1. amorphous SiO2 with 4.1×10¹⁴ OH/cm², reaction C7H18NO2Si* + H* → C3H9N + C4H10O2Si* at a full inhibitor layer of (3-aminopropyl)triethoxysilane (bound by APTES + H* → SiC7H18NO2* + C2H6O; 1.4 per nm²), slab cell with a surface area of 1.45 nm²: r2SCAN+rVV10 (remark: this method missed its lab check on layers' densities and losses; a higher saddle may lie on the way; one patch of a glass that a learned potential made; the saddle covers only part of the step; the slab has a lower form) activation energy 2.58 eV
2. H-terminated Si(110) except at the reaction site, reaction F* + H* → HF(g) (recombinative desorption) at two bonded surface atoms (Si-F and Si-H), lateral cell area of 1.25 nm²: HSE06-D3(BJ)//r2SCAN+rVV10 with a ωB97M-V cluster correction (remark: r2SCAN+rVV10 missed its lab check on barriers) activation barrier 3.15 eV, reverse activation barrier measured from the adsorbed final state 0.17 eV, effective energy barrier including the desorption step (largest climb from any state to any later state) 3.26 eV
3. otherwise H-covered Si(110), reaction SnH3* → SnH* + H2(g) (elimination from an adsorbed fragment; the group's H leaves with one of its own H atoms) at two bonded surface atoms (Ge-SnH3 and Ge-H), 1.25 nm² cell: ωB97M-V//r2SCAN+rVV10 (remark: not checked against measurements; a higher saddle may lie on the way; the surface rearranged as it relaxed) activation barrier 1.59 eV, reverse activation barrier measured from the adsorbed final state 0.94 eV
4. β-Si3N4(0001) substrate with reactive-site densities of 6.0 NH2/nm² and 6.0 NH/nm², reaction N-H* + Ta(NtBu)(NEt2)3 → N-Ta(NtBu)(NEt2)2* + HNEt2 (first ligand exchange), lateral cell area of 1.50 nm²: HSE06-D3(BJ)//r2SCAN+rVV10 (remark: r2SCAN+rVV10 missed its lab check on barriers) activation energy from the adsorbed state 1.41 eV, transition state energy with respect to the isolated reactants 0.35 eV, reverse activation barrier measured from the adsorbed final state 0.59 eV